## S substituting for Si at the coincidence interface of C54 TiSi2(001) with Ta-terminated WC-type TaN(0001), substituting on the most compressed Si site, one solute atom per 1.38 nm², matched at 7:19 surface cells, rotated by 4.2°, TaN strained by -1.2% and -1.8%, with a the shortest axis and c the longest
r2SCAN results
remark: not checked against measurements; an idealized interface, with no sites tried inside the TaN; the host has moments that may be an artifact
energy of the segregated solute minus that of the solute on a substitutional site in bulk TiSi$_{2}$: 0.11 eV

## C substituting for Si at the (011) twin boundary in C54 TiSi2, substituting for Si 1.5 Å from the boundary plane, one solute atom per 1.13 nm², with a the shortest axis and c the longest
r2SCAN results
remark: not checked against measurements
energy of the segregated solute minus that of the solute on a substitutional site in bulk TiSi$_{2}$: -0.14 eV

## Ti substituting for Si at the coincidence interface of C54 TiSi2(001) with Si-terminated 3C-SiC(111), substituting on the most compressed Si site, one antisite atom per 0.59 nm², matched at 3:7 surface cells, rotated by 10.7°, SiC strained by 1.6% and 1%, with a the shortest axis and c the longest
r2SCAN results
remark: not checked against measurements; an idealized interface, with no sites tried inside the SiC
energy of the segregated solute minus that of the solute on a substitutional site in bulk TiSi$_{2}$: -1.70 eV

## S substituting for Si at the metastable form of the coincidence interface of C54 TiSi2(001) with N-terminated TiN(111), 1 solute per 1.38 nm², 7:19 surface-cell coincidence, twist 4.2°, TiN strain -3.1% and -3.6%, axes set so that a < b < c
r2SCAN results
remark: not checked against measurements; an idealized interface, with no sites tried inside the TiN; the clean interface may be only metastable
minimum segregation energy over all sites, relative to a substitutional site in bulk TiSi$_{2}$ (negative if bound): -0.93 eV